{"compound": "Sc3Se2", "space_group": "R-3m", "method": "r2SCAN", "volume per atom [Å3/atom]": 21.9}